Computed values

r2SCAN+rVV10 gives orthorhombic ZrTe5(021)/fcc Cu(100), lattice match 3 an ideal work of separation of 1.26 J/m², a minimum distance across the interface d_min of 2.49 angstrom and a V_CPD of 0.0695 eV.